DFT results

| Crystal | Symmetry | Functional | Remark | Formation energy from the elements [eV/atom] |
|---|---|---|---|---|
| BaGaSnZn2 | I4mm, No. 107 | DFT-r2SCAN | - | -0.43 |
| TaNb3Au | Cmmm | r2SCAN+SOC | doubtful: it includes the strain energy of another functional's geometry | -0.10 |
| Se5SnZn4 | Imm2, No. 44 | r2SCAN+SOC | doubtful: it includes the strain energy of another functional's geometry | -0.66 |
| CuIn2LiTe4 | I-42m, No. 121 | DFT-r2SCAN | - | -0.57 |
| Cd2MgS2Se | Imm2, No. 44 | SCAN+rVV10 | - | -1.02 |
| ordered Ba0.25Sr0.75PtNi | Pmm2, No. 25 | MACE-MPA-0 (machine-learned potential) | - | -0.46 |
| Hg3S4Se2Zn3 | Cm, No. 8 | optB88-vdW | doubtful: it includes the strain energy of another functional's geometry | -0.48 |
| Ag2LaLiP2 | P-3m1, No. 164 | DFT-r2SCAN | - | -0.82 |
| HgPdSc4 | P4/mmm, No. 123 | DFT-r2SCAN | - | -0.45 |
| ordered Cd0.25Zn0.75Se0.5Te0.5 | Cm, No. 8 | DFT (LDA) | - | -0.37 |
| InMgSc2 | P4/mmm, No. 123 | LAK | - | -0.33 |
| BHf3P2Ru3 | P-62m, No. 189 | DFT-HSE06 | doubtful: it includes the strain energy of another functional's geometry | -1.14 |